Computed values

Formula	Case	Method	Remark	Shortest bond from adsorbate I to surface Co [Å]
SiH$_2$I$_2$(ads) on clean Co(0001)	coverage 1.19 per nm², intact	rev-vdW-DF2	at best metastable, as a reacted form is lower in r2SCAN+rVV10	2.66